{"compound": "hexagonal BaScIr₆Si₄", "space_group": "P6/mmm, #191", "system": "external pressure of 12 GPa", "method": "GGA-PBEsol", "cell parameter a [Å]": 5.470, "lattice parameter c [Å]": 7.221, "ρ [g/cm³]": 12.85, "average distance from each atom to its closest neighbor [Å]": 2.507, "minimum first-shell coordination distance d_min of Sc [Å]": 3.158, "largest Sc–ligand distance in the first coordination shell [Å]": 3.611}
{"compound": "monoclinic Y₃Sc₂InN₆", "space_group": "Cm, #8", "method": "GGA-PBEsol", "average electron effective mass [mₑ]": 0.33}
{"compound": "L12 Ni₃Pt", "method": "GGA-PBE", "magnetization M [μB per atom]": 0.61, "experiment": "saturation moment per atom 0.415 μB (Cu3Au type, 0 K, ordered state)"}
{"compound": "ZrTiO4", "space_group": "P-4m2", "method": "GGA-PBE", "remark": "doubtful: it includes the strain energy of another functional's geometry", "formation energy from the elements [eV per atom]": -3.09, "experiment": "ZrTiO4 (Pbcn): formation enthalpy -2024.1 kJ/mol (298 K)"}
{"compound": "rhombohedral TaNb₃WC₅", "space_group": "R3m, #160", "method": "GGA-PBE", "average DOS within approximately ±0.2 eV of the Fermi level [states/eV per atom]": 0.364}
{"compound": "rock-salt KCl", "space_group": "Fm-3m", "method": "GW (G0W0@PBE)", "calculated minimum direct energy gap [eV]": 8.283, "experiment": "band gap 8.7 eV"}
{"compound": "monoclinic ordered Ge₀.₇₅Si₀.₂₅", "space_group": "C2/m, #12", "system": "uniaxial strain ε = +3% along [001]", "method": "Tersoff (force field)", "volume [Å^3/atom]": 22.3}
{"compound": "tetragonal ordered PtGe₀.₅Si₀.₅", "space_group": "P4/mmm, #123", "system": "at the lattice parameters of Ru₂GeSi", "method": "GGA-PBE", "remark": "doubtful", "mean Fermi velocity ⟨vF⟩ [10⁵ m/s]": 9.780}